Calculated properties

[PBEsol] (101)-oriented alpha-cristobalite SiO2 with 4.9 Q3 Si-OH surface sites per nm², band of the Hf-O stretch of O bonded to C and Hf (mixed with the O-C stretch of CH3 bonded to O; 2 modes per cell) at the reacting site before the step O-Hf(OMe)3* → O-HfH(OMe)2* + H2C=O (earlier: Hf(OMe)4 monomer binds at O-H and loses OMe as MeOH), 1.6 nm² surface cell (remark: not checked against measurements; less sure, as it couples to atoms that were held): out-of-plane IR intensity per cell = 30 km/mol